LC-ωPBE-D3(BJ)/SMD//B3LYP-D4 run on Si–O bond cleavage in Si(OSiH3)2F-OSiH3 (SiO2 cluster model) by two HF molecules in aqueous solution, associative reaction path, 1 M etchant as a preformed complex, 3 added explicit waters (remark: this method missed its lab check) finished: Gibbs free energy of association of the separated reactants into the reactant complex at 25 °C = 35.6 kJ mol⁻¹, ΔG_TS1 referenced to the separate reactants (Si–F bond making and H transfer, T = 25 °C) = 63.5 kJ mol⁻¹, free energy of intermediate 1 (adduct) at 25 °C with respect to the separated reactants = 40.5 kJ mol⁻¹, relative Gibbs energy of TS2 (2 H transfers, 25 °C, separated reactants = 0) = 49.3 kJ mol⁻¹, ΔG(IM2) relative to isolated reactants (adduct, T = 25 °C) = 49.9 kJ mol⁻¹, relative Gibbs energy of TS3 (Si-O scission, 25 °C, separated reactants = 0) = 61.6 kJ mol⁻¹
LC-ωPBE-D3(BJ)/SMD//B3LYP-D4 run on reaction Si(OH)3-OZr(OH)3 + HF2⁻ (aqueous Si–O cleavage, Zr silicate cluster model), explicit solvation by 3 further H2O, 1 mol dm⁻³ etchant, by an associative mechanism (remark: this method missed its lab check; includes the metal's uptake of water; the metal may hold too few waters; forms with a further bridge, which can be much lower, were left out) finished: Gibbs free energy of association of the separated reactants into the reactant complex at 25 °C = -41.5 kJ mol⁻¹, free energy of the Si–F bond-forming transition state TS1 relative to the isolated reactants at 25 °C = -4.7 kJ mol⁻¹, free energy of intermediate 1 (adduct) at 25 °C with respect to the separated reactants = -11.4 kJ mol⁻¹, G(TS2) − G(separated reactants) for H transfer at 25 °C = 9.1 kJ mol⁻¹, ΔG(IM2) relative to isolated reactants (adduct, T = 25 °C) = -12.7 kJ mol⁻¹, relative Gibbs energy of TS3 (Si-O scission, 25 °C, separated reactants = 0) = -8.1 kJ mol⁻¹
r2SCAN-D4/SMD//B3LYP-D4 run on HF2⁻-induced splitting of Si(OH)2F-OSi(OH)3 (SiO2 model cluster) at its Si–O bond under aqueous conditions, explicit solvation by 3 further H2O, 1 mol dm⁻³ etchant, by an associative mechanism (remark: this method missed its lab check) finished: Gibbs free energy of association of the separated reactants into the reactant complex at 25 °C = -23.5 kJ mol⁻¹, ΔG_TS1 referenced to the separate reactants (Si–F bond making and H transfer, T = 25 °C) = 4.3 kJ mol⁻¹, free energy of intermediate 1 (adduct) at 25 °C with respect to the separated reactants = -11.8 kJ mol⁻¹, ΔG(IM2) relative to isolated reactants (adduct, T = 25 °C) = 10.4 kJ mol⁻¹, relative Gibbs energy of TS3 (Si-O scission, 25 °C, separated reactants = 0) = 23.0 kJ mol⁻¹, ΔG of the product complex vs. separated reactants (25 °C) = -22.7 kJ mol⁻¹
ωB97M-V/SMD//B3LYP-D4 run on the aqueous cleavage of the Mo-O bond of MoO2(OH)-OMoO2OH (a cluster model of MoO3) by water (helped by NH3), 3 further explicit waters, etchant at 1 mol/L, hydrolysis (remark: this method missed its lab check; includes the metal's uptake of water; the metal may hold too few waters; forms with a further bridge, which can be much lower, were left out) finished: Gibbs free energy of association of the separated reactants into the reactant complex at 25 °C = -53.2 kJ mol⁻¹, Gibbs energy of the transition state relative to the separated reactants (Mo-O breaks and H transfer, 25 °C) = -21.1 kJ/mol, ΔG of the product complex vs. separated reactants (25 °C) = -26.4 kJ mol⁻¹
ωB97M-V/SMD//B3LYP-D4 run on reaction of the silicon oxynitride model cluster Si(OSiH3)2(NH2)-OSiH3 with aqueous F⁻ to break the Si–O bond, explicit solvation by 3 further H2O, 1 mol dm⁻³ etchant, by an associative mechanism (remark: this method missed its lab check) finished: Gibbs free energy of association of the separated reactants into the reactant complex at 25 °C = 41.4 kJ mol⁻¹, Gibbs free energy change for forming the intermediate adduct from the separated reactants at 25 °C = 25.3 kJ mol⁻¹, relative free energy of TS2 at 25 °C (Si-O cleavage, separated reactants taken as zero) = 71.8 kJ mol⁻¹, ΔG of the product complex vs. separated reactants (25 °C) = 7.6 kJ mol⁻¹
ωB97M-V/SMD//B3LYP-D4 run on the aqueous cleavage of the Si-O bond of Si(OH)F2-OSiH3 (a cluster model of SiO2) by H2O2 (keeping its O-O bond), 3 further explicit waters, etchant at 1 mol/L, associative path (remark: this method missed its lab check) finished: Gibbs free energy of association of the separated reactants into the reactant complex at 25 °C = 24.3 kJ mol⁻¹, ΔG_TS1 referenced to the separate reactants (Si–O bond making and H transfer, T = 25 °C) = 47.1 kJ mol⁻¹, free energy of intermediate 1 (adduct) at 25 °C with respect to the separated reactants = 42.0 kJ mol⁻¹, G(TS2) − G(separated reactants) for H transfer at 25 °C = 67.0 kJ mol⁻¹, ΔG(IM2) relative to isolated reactants (adduct, T = 25 °C) = 66.3 kJ mol⁻¹, relative Gibbs energy of TS3 (Si-O scission, 25 °C, separated reactants = 0) = 67.1 kJ mol⁻¹
PBE0-D3(BJ)/SMD//B3LYP-D4 run on aqueous cleavage of the Si-O bond of Si(CH3)3-OSi(OH)3 (a cluster model of a silylated oxide or low-k film) by HF2⁻ with NH4⁺, reactants plus 3 explicit H2O, preformed etchant complex conc. 1 M, direct non-adduct route (remark: this method missed its lab check) finished: Gibbs free energy of association of the separated reactants into the reactant complex at 25 °C = 9.4 kJ mol⁻¹, Gibbs free energy of the transition state (Si–F formation, Si–O cleavage and H transfer) relative to the separated reactants at 25 °C = 86.3 kJ mol⁻¹, ΔG of the product complex vs. separated reactants (25 °C) = 16.9 kJ mol⁻¹
ωB97M-V/SMD//B3LYP-D4 run on the aqueous cleavage of the Si-N bond of Si(NH2)3-NHBH2 (a cluster model of SiBN) by H3PO4, 3 further explicit waters, etchant at 1 mol/L, associative path (remark: this method missed its lab check) finished: Gibbs free energy of association of the separated reactants into the reactant complex at 25 °C = -8.0 kJ mol⁻¹, ΔG_TS1 referenced to the separate reactants (Si–O bond making and H transfer, T = 25 °C) = 21.7 kJ mol⁻¹, free energy of intermediate 1 (adduct) at 25 °C with respect to the separated reactants = -70.3 kJ mol⁻¹, G(TS2) − G(separated reactants) for H transfer at 25 °C = 29.1 kJ mol⁻¹, ΔG(IM2) relative to isolated reactants (adduct, T = 25 °C) = 25.1 kJ mol⁻¹, relative Gibbs energy of TS3 (Si-N scission, 25 °C, separated reactants = 0) = 27.4 kJ mol⁻¹
ωB97M-V/SMD//B3LYP-D4 run on aqueous cleavage of the Si-O bond of Si-OH at a corner of the cage Si4O6, whose other corners bear H (a cluster model of SiO2) by F⁻, explicit solvation by 3 further H2O, 1 mol dm⁻³ etchant, by an associative mechanism (remark: this method missed its lab check) finished: Gibbs free energy of association of the separated reactants into the reactant complex at 25 °C = 12.9 kJ mol⁻¹, free energy of the Si–F bond-forming transition state TS1 relative to the isolated reactants at 25 °C = 32.2 kJ mol⁻¹, free energy of intermediate 1 (adduct) at 25 °C with respect to the separated reactants = -1.9 kJ mol⁻¹, Gibbs energy of the Si–O bond-forming transition state (TS2) at 25 °C measured from the reactants at infinite separation = 17.8 kJ mol⁻¹, ΔG(IM2) relative to isolated reactants (adduct, T = 25 °C) = 11.0 kJ mol⁻¹, G_rel of the 3rd TS (3 H transfers, T = 25 °C, separated reactants as reference) = 46.6 kJ mol⁻¹
DLPNO-CCSD(T)/CBS//B3LYP-D4 plus ωB97M-V/SMD solvation run on OH⁻-induced splitting of Ga(OH)2(H2O)-AsH2 (GaAs model cluster) at its Ga–As bond under aqueous conditions, 1 further explicit water, etchant at 1 mol/L, hydrolysis (remark: this method missed its lab check; includes the metal's uptake of water; the metal may hold too few waters; with so few waters the separated reactants lie too high, so the etchant seems too reactive) finished: Gibbs free energy of association of the separated reactants into the reactant complex at 25 °C = -70.0 kJ mol⁻¹, Gibbs free energy change from the isolated reactants to the first transition state, where the gallium–oxygen bond forms and the gallium–arsenic bond breaks, at 25 °C = 23.5 kJ mol⁻¹, Gibbs energy of the intermediate relative to the separated reactants (with the bond broken and no new group other than water on the metal, 25 °C) = 6.1 kJ/mol, ΔG of the product complex vs. separated reactants (25 °C) = -70.9 kJ mol⁻¹
ωB97M-V/C-PCM//B3LYP-D4 run on oxidation of the Ge–Sn bond in the GeSn cluster model GeH2(OH)-SnH3 by H2O2 in aqueous solution, concerted oxidation with 3 additional explicit waters, etchant concentration 1 mol L⁻¹ (remark: this method missed its lab check) finished: Gibbs free energy of association of the separated reactants into the reactant complex at 25 °C = 28.2 kJ mol⁻¹, ΔG of the product complex vs. separated reactants (25 °C) = -341.8 kJ mol⁻¹
ωB97M-V/SMD//B3LYP-D4 run on the aqueous cleavage of the Al-N bond of Al(OH)2(H2O)-NHAl(OH)2(H2O) (a cluster model of AlN) by water, 3 further explicit waters, in pure water, hydrolysis (remark: this method missed its lab check; includes the metal's uptake of water; the metal may hold too few waters; forms with a further bridge, which can be much lower, were left out) finished: Gibbs free energy of association of the separated reactants into the reactant complex at 25 °C = -13.1 kJ mol⁻¹, Gibbs free energy of activation for Al–N bond cleavage at 25 °C relative to the separated reactants = 48.3 kJ mol⁻¹, ΔG of the product complex vs. separated reactants (25 °C) = -48.1 kJ mol⁻¹
LC-ωPBE-D3(BJ)/SMD//B3LYP-D4 run on hydrolysis of the Si–C bond in Si(CH2SiH3)2F-CH2SiH3 (a cluster model of SiC or SiCO) by water in aqueous solution, +3 explicit H2O, pure H2O, associative (remark: this method missed its lab check) finished: Gibbs free energy of association of the separated reactants into the reactant complex at 25 °C = 22.3 kJ mol⁻¹, free energy of the Si–O bond-forming transition state TS1 relative to the isolated reactants at 25 °C = 120.2 kJ mol⁻¹, free energy of intermediate 1 (adduct) at 25 °C with respect to the separated reactants = 109.7 kJ mol⁻¹, ΔG(IM2) relative to isolated reactants (adduct, T = 25 °C) = 113.3 kJ mol⁻¹, Gibbs energy of the third transition state relative to the separated reactants (Si-C breaks and 2 H transfers, 25 °C) = 190.9 kJ/mol, ΔG of the product complex vs. separated reactants (25 °C) = -64.5 kJ mol⁻¹
LC-ωPBE-D3(BJ)/SMD//B3LYP-D4 run on the aqueous cleavage of the B-N bond of B(OH)2-NHB(NH2)2 (a cluster model of boron nitride) by OH⁻, 3 further explicit waters, etchant at 1 mol/L, associative path (remark: this method missed its lab check) finished: Gibbs free energy of association of the separated reactants into the reactant complex at 25 °C = 7.3 kJ mol⁻¹, ΔG_TS1 referenced to the separate reactants (B–O bond making and H transfer, T = 25 °C) = 67.1 kJ mol⁻¹, free energy of intermediate 1 (adduct) at 25 °C with respect to the separated reactants = 27.9 kJ mol⁻¹, G(TS2) − G(separated reactants) for H transfer at 25 °C = 38.9 kJ mol⁻¹, ΔG(IM2) relative to isolated reactants (adduct, T = 25 °C) = 25.6 kJ mol⁻¹, relative Gibbs energy of TS3 (B-N scission, 25 °C, separated reactants = 0) = 42.1 kJ mol⁻¹
ωB97M-V/C-PCM//B3LYP-D4 run on NH4⁺-assisted cleavage by F⁻ of the Si–O bond in a Si(OSiH3)3-OH cluster representing SiO2 in water, associative reaction path, 1 M etchant as a preformed complex, 3 added explicit waters (remark: this method missed its lab check) finished: Gibbs free energy of association of the separated reactants into the reactant complex at 25 °C = 13.6 kJ mol⁻¹, free energy of the Si–F bond-forming transition state TS1 relative to the isolated reactants at 25 °C = 40.7 kJ mol⁻¹, free energy of intermediate 1 (adduct) at 25 °C with respect to the separated reactants = 22.4 kJ mol⁻¹, ΔG(IM2) relative to isolated reactants (adduct, T = 25 °C) = 49.0 kJ mol⁻¹, relative Gibbs energy of TS3 (Si-O scission, 25 °C, separated reactants = 0) = 62.1 kJ mol⁻¹, ΔG of the product complex vs. separated reactants (25 °C) = 23.4 kJ mol⁻¹
LC-ωPBE-D3(BJ)/SMD//B3LYP-D4 run on Si–O bond cleavage in SiF3-OSi(OH)3 (SiO2 cluster model) by HF with H3PO4 in aqueous solution, associative reaction path, 1 M etchant as a preformed complex, 3 added explicit waters (remark: this method missed its lab check) finished: Gibbs free energy of association of the separated reactants into the reactant complex at 25 °C = 25.1 kJ mol⁻¹, ΔG_TS1 referenced to the separate reactants (Si–F bond making and H transfer, T = 25 °C) = 32.6 kJ mol⁻¹, free energy of intermediate 1 (adduct) at 25 °C with respect to the separated reactants = 5.5 kJ mol⁻¹, Gibbs energy of the Si–O bond-forming transition state (TS2) at 25 °C measured from the reactants at infinite separation = 30.1 kJ mol⁻¹, ΔG(IM2) relative to isolated reactants (adduct, T = 25 °C) = 12.5 kJ mol⁻¹, ΔG(separated reactants → adduct IM3) at 25 °C = 12.8 kJ mol⁻¹
DLPNO-CCSD(T)/CBS//B3LYP-D4 plus ωB97M-V/SMD solvation run on Ga–P bond scission in Ga(OH)2(H2O)-PH2, a molecular model of GaP, via acidic hydrolysis with H3O⁺ in water, hydrolysis reaction, 3 additional explicit waters, etchant concentration 1 mol/L (remark: this method missed its lab check; includes the metal's uptake of water; the metal may hold too few waters) finished: Gibbs free energy of association of the separated reactants into the reactant complex at 25 °C = -9.6 kJ mol⁻¹, ΔG(TS1) vs. separated reactants (H transfer, 25 °C) = 57.5 kJ mol⁻¹, G_rel of the intermediate (bond retained, no new ligand but H₂O on the metal, T = 25 °C, isolated reactants as zero) = 8.6 kJ mol⁻¹, ΔG of the product complex vs. separated reactants (25 °C) = -6.6 kJ mol⁻¹
ωB97M-V/C-PCM//B3LYP-D4 run on In–As bond oxidation in In(OH)2(H2O)-AsH2 (InAs model cluster) by aqueous HO2⁻, 3 additional explicit water molecules, 1 M etchant, stepwise oxidation (remark: this method missed its lab check; includes the metal's uptake of water; the metal may hold too few waters) finished: Gibbs free energy of association of the separated reactants into the reactant complex at 25 °C = -59.4 kJ mol⁻¹, Gibbs energy of the intermediate relative to the separated reactants (with the bond whole and no new group other than water on the metal after the oxidant has split, 25 °C) = -290.8 kJ/mol, relative free energy of TS2 at 25 °C (In-As cleavage, separated reactants taken as zero) = -271.5 kJ mol⁻¹, ΔG of the product complex vs. separated reactants (25 °C) = -314.8 kJ mol⁻¹
PBE0-D3(BJ)/SMD//B3LYP-D4 run on the aqueous cleavage of the Si-N bond of SiF-NH at a corner of the cage Si4(NH)6, whose other corners bear H (a cluster model of silicon nitride) by water, 3 further explicit waters, in pure water, associative path (remark: this method missed its lab check) finished: Gibbs free energy of association of the separated reactants into the reactant complex at 25 °C = 5.4 kJ mol⁻¹, Gibbs free energy of the first transition state (Si-O bond formation and 3 H transfers) relative to the separated reactants at 25 °C = 68.4 kJ mol⁻¹, free energy of intermediate 1 (adduct) at 25 °C with respect to the separated reactants = -32.7 kJ mol⁻¹, ΔG(IM2) relative to isolated reactants (adduct, T = 25 °C) = -31.8 kJ mol⁻¹, relative free energy of TS2 at 25 °C (Si-N cleavage, separated reactants taken as zero) = -25.5 kJ mol⁻¹, ΔG of the product complex vs. separated reactants (25 °C) = -102.6 kJ mol⁻¹
r2SCAN-D4/SMD//B3LYP-D4 run on attack by water, facilitated by aqueous H2PO4⁻, that cleaves the Si–N linkage of a Si(OH)3-N(SiH3)2 cluster representing silicon nitride, explicit solvation by 3 further H2O, 1 mol dm⁻³ etchant, by an associative mechanism (remark: this method missed its lab check) finished: Gibbs free energy of association of the separated reactants into the reactant complex at 25 °C = -2.8 kJ mol⁻¹, free energy of the Si–O bond-forming transition state TS1 relative to the isolated reactants at 25 °C = 76.1 kJ mol⁻¹, Gibbs free energy change for forming the intermediate adduct from the separated reactants at 25 °C = 60.4 kJ mol⁻¹, ΔG of the product complex vs. separated reactants (25 °C) = -30.8 kJ mol⁻¹
ωB97M-V/SMD//B3LYP-D4 run on H3PO4-assisted hydrolysis of the Si–O bond in the SiO2 cluster model Si(OSiH3)(OH)F-OSiH3 in aqueous solution, explicit solvation by 3 further H2O, 1 mol dm⁻³ etchant, by an associative mechanism (remark: this method missed its lab check) finished: Gibbs free energy of association of the separated reactants into the reactant complex at 25 °C = 18.7 kJ mol⁻¹, free energy of the Si–O bond-forming transition state TS1 relative to the isolated reactants at 25 °C = 64.5 kJ mol⁻¹, free energy of intermediate 1 (adduct) at 25 °C with respect to the separated reactants = 40.6 kJ mol⁻¹, G(TS2) − G(separated reactants) for H transfer at 25 °C = 59.9 kJ mol⁻¹, ΔG(IM2) relative to isolated reactants (adduct, T = 25 °C) = 53.5 kJ mol⁻¹, ΔG(separated reactants → adduct IM3) at 25 °C = 61.4 kJ mol⁻¹
ωB97M-V/C-PCM//B3LYP-D4 run on the aqueous cleavage of the Ge-Si bond of Ge(GeH3)(SiH3)(OH)-SiH3 (a cluster model of SiGe) by HF2⁻, 3 further explicit waters, etchant at 1 mol/L, direct path with no adduct (remark: this method missed its lab check) finished: Gibbs free energy of association of the separated reactants into the reactant complex at 25 °C = 21.7 kJ mol⁻¹, G(intermediate) − G(separated reactants) at 25 °C (bond broken, new group on the center) = 137.5 kJ mol⁻¹, relative Gibbs energy of TS2 (3 H transfers, 25 °C, separated reactants = 0) = 146.5 kJ mol⁻¹, ΔG of the product complex vs. separated reactants (25 °C) = -3.7 kJ mol⁻¹
ωB97M-V/SMD//B3LYP-D4 run on Ge–O bond-breaking reaction in acid hydrolysis of SiGe oxide with H3O⁺(aq), modeled by the Ge(OH)3-OSiH3 cluster, explicit solvation by 3 further H2O, 1 mol dm⁻³ etchant, by an associative mechanism (remark: this method missed its lab check; probably too high, as the hydronium must stay beside the bond) finished: Gibbs free energy of association of the separated reactants into the reactant complex at 25 °C = 29.9 kJ mol⁻¹, free energy of the Ge–O bond-forming transition state TS1 relative to the isolated reactants at 25 °C = 49.3 kJ mol⁻¹, free energy of intermediate 1 (adduct) at 25 °C with respect to the separated reactants = 46.2 kJ mol⁻¹, ΔG(IM2) relative to isolated reactants (adduct, T = 25 °C) = 56.4 kJ mol⁻¹, ΔG‡ for Ge-O cleavage with H transfer via TS3 measured from the separated reactants at 25 °C = 59.4 kJ mol⁻¹, ΔG of the product complex vs. separated reactants (25 °C) = 47.3 kJ mol⁻¹
ωB97M-V/SMD//B3LYP-D4 run on aqueous cleavage of the B-O bond of [BF3-OH]⁻ by HF with H3O⁺, reactants plus 3 explicit H2O, preformed etchant complex conc. 1 M, direct non-adduct route (remark: this method missed its lab check) finished: Gibbs free energy of association of the separated reactants into the reactant complex at 25 °C = 2.0 kJ mol⁻¹, Gibbs free energy of the transition state (B–F formation, B–O cleavage and H transfer) relative to the separated reactants at 25 °C = 75.2 kJ mol⁻¹, ΔG of the product complex vs. separated reactants (25 °C) = -25.7 kJ mol⁻¹